Calculated properties

compound & symmetry & system & theory & remark & result \\
\hline
rhombohedral LaAlO3 & R-3c & Ga on Al's site & DD-RSH-CAM & a further charge may be stable & sole stable charge state 0.00 e \\
an As dangling bond (backed by two Ga and one In) with O in place of the As near the interface of Al2O3 on In0.5Ga0.5As(110) & - & 1.0 Å into the In0.5Ga0.5As from interface 2, the lower (110) face of In0.5Ga0.5As against Al2O3 & TASK & one site in one model; one charge is only metastable; the defect moves or rebonds away from this site; the same calculation in HSE06 missed its lab check & thermodynamic charge transition level ε(-1/-2) referenced to the In0.5Ga0.5As valence band maximum -0.78 eV \\
Ni2Si & Pnma & interstitial Ga & RPBE on r2SCAN geometries & not checked against measurements; it pushes an atom of Si off its site & Ga defect formation energy (reference: elemental bulk Ga) 3.36 eV \\
θ-aluminum oxide & - & H-F pair (H_i–F_O), charge -1, spin 1/2, on the O site with 3 Al at a mean 1.83 Å, about C1 symmetry, nucleus: Al with 3 O at 1.76 to 1.80 Å and 1 F at 1.93 Å, with the most spin & PBEsol on HSE06 geometries & this charge is never the stable one & ²⁷Al quadrupolar coupling constant 10.8 MHz; net spin within the atom's Voronoi cell 0.281 electrons \\
amorphous Ga-Zn-O with Ga:Zn = 1:5 & - & O atom (bonded to 1 Ga and 2 Zn; to 1 Ga and 3 Zn without the defect; 3.49 Å from the defect) at interstitial H (charge -1; as a hydroxyl; nearest metals Ga at 2.4 Å, Zn at 2.6 Å, Zn at 2.7 Å, Zn at 2.8 Å and Zn at 2.8 Å) & LAK on r2SCAN geometries & such values missed their lab check; a learned potential made the glass; metals trap two of the electrons, and in HSE06 such forms are almost never as stable as charge +1; includes a lasting rearrangement of the glass & ¹⁷O C_Q 4.44 MHz \\
β-gallium(III) oxide & C2/m & Se substitutional on O, charge +3, spin 1/2, on the O site with 3 Ga at a mean 1.91 Å, about C1 symmetry, nucleus: O with 3 Ga at 1.81 to 1.94 Å, 2.98 Å from the atom with the most spin & PBEsol on HSE06 geometries & this charge is never the stable one & a_iso(¹⁷O) -7.79 MHz; electron–nuclear dipolar coupling constant T for ¹⁷O (A∥ = A_iso + 2T) -7.26 MHz; C_Q(¹⁷O) 6.20 MHz; net spin within the atom's Voronoi cell 0.046 electrons \\
clean (111) surface of Cu2O & - & F atom (bonded to 2 Cu of the surface) of reacted NF3 (split into NO (with O from the slab, with no bond to the surface) and 3 × F (on Cu)), adsorption density 0.81 nm⁻² & r2SCAN on r2SCAN+rVV10 geometries & another termination may be more stable; the surface is metastable, as it has a lower form; includes a rearrangement of the slab; other products may be lower & initial-state Bader charge of F (no core hole) -0.66 e \\
the gas-phase protolysis In(CH3O)Cl2 + CH3OH → In(CH3O)2Cl + HCl & - & - & collision-limit rate theory on PW6B95-D3(BJ)//ωB97X-D3(BJ) & the same calculation in ωB97M-V missed its lab check on rates; no saddle was found, and the real rate may be far lower & upper bound on log10(k_∞/cm³ molecule⁻¹ s⁻¹) at 100 °C -22.5; upper bound on log10(k_∞/cm³ molecule⁻¹ s⁻¹) at 200 °C -19.9; upper bound on log10(k_∞/cm³ molecule⁻¹ s⁻¹) at 300 °C -18.2; upper bound on log10(k_∞/cm³ molecule⁻¹ s⁻¹) at 400 °C -17.0 \\
H interstitial in 1:1:1 (In:Sn:Zn) amorphous In-Sn-Zn oxide & - & charge state -1, present as –OH, cation shell of O: Zn (2.14 Å), Sn (2.19 Å), In (2.24 Å), second O neighbor of H at 2.44 Å & DFT (r2SCAN) & a learned potential made the glass; this method's wavenumbers just missed their lab check & harmonic O-H stretching frequency 3682 cm⁻¹; d(O–H) 0.969 angstrom; Bader charge on H 0.58 e \\
a-In–Ga–Zn–O with cation ratio In:Ga:Zn = 4:2:3 & - & O atom (neighbours Ga at 1.83 Å (which has 4 O), Zn at 2.00 Å (4 O), In at 2.11 Å (5 O); 2.72 Å from the defect) at an O vacancy (charge 0; the missing O was bonded to 2 In and 2 Zn; nearest metals Zn at 1.8 Å, In at 1.9 Å, Zn at 2.1 Å, In at 2.4 Å and Ga at 3.4 Å) & LAK ΔSCF on r2SCAN geometries & not checked against measurements; a learned potential made the glass & O 1s binding energy relative to the average for oxygen in the defect-free film -0.39 eV \\
single Rh adatom on clean GaAs(110) & - & - & transition-state theory on r2SCAN+rVV10 & this method missed its lab check on barriers; it lies within the top layers, so is no ordinary adatom; the saddle lies beneath the surface & rate constant k_hop(25 °C) per path, second easiest direction 2.1e-09 s⁻¹; rate constant k_hop(100 °C) per path, second easiest direction 3.4e-05 s⁻¹; rate constant k_hop(250 °C) per path, second easiest direction 2.0 s⁻¹; rate constant k_hop(400 °C) per path, second easiest direction 910 s⁻¹ \\
Al substituting for Si at the (131) twin boundary in C54 TiSi2 & - & 1.37 solute atoms per nm², with a the shortest axis and c the longest & LAK + Landauer transport & the same calculation in r2SCAN missed its lab check on pure metals' clean boundaries; may not be converged & excess specific resistance relative to the clean boundary -0.21 fΩ m²; areal resistance 1.70 fΩ m²; average probability of electron reflection 51.6 %; Landauer G/A 0.3042 ×10¹⁵ S/m² \\
Ir-site Ti in amorphous Ir45Ta55 & - & mean of the per-site values & RPBE on r2SCAN geometries & not checked against measurements; a learned potential made the glass; only 2 sites gave a value & substitution energy relative to bulk Ti and bulk Ir 0.40 eV \\
hafnon (hafnium silicate) & - & Ti-N pair (Ti_Hf–N_O), most favourable atomic arrangement for each defect charge & DD-r2SCAN & not checked against measurements & defect relaxation volume in charge state -1 at E_F = E_VBM -2.6 Å³; Ω_rel for q = -1 with E_F at the conduction-band minimum -6.5 Å³; rate of change of the formation energy with equibiaxial tensile strain in (001), charge -1, Fermi level at the top of the valence band 106 meV/%; strain sensitivity of the defect formation energy under [100] uniaxial tensile stress, signed minimum over orientations (q = -1, Fermi level at VBM) 45 meV/%; upper limit over orientations of the formation energy vs. tensile strain slope, uniaxial stress along [100], charge -1, Fermi energy at the valence band edge 55 meV/% \\
bare hexagonal La2O3(0001) & - & C atom (bonded to 3 H and N; one of 6 alike) of intact adsorbed HfCp(NMe2)3, coverage 0.83 per nm² & r2SCAN ΔSCF on r2SCAN+rVV10 geometries & not checked against measurements & C 1s core-level shift in the initial-state approximation, referenced to C bonded to 3 H and N in gaseous tris(dimethylamido)cyclopentadienylhafnium 0.44 eV \\
Al(CH3CH(CH2)CH3)(hfac) adsorbed on Al/Cu-terminated θ-CuAl2(101) & - & hfac: hexafluoroacetylacetonate & RPBE//rev-vdW-DF2 & the same calculation in rev-vdW-DF2 missed its lab check & formation energy with Al(s), CH4(g), H2O(g), HF(g) and H2(g) as reference species 12.87 eV \\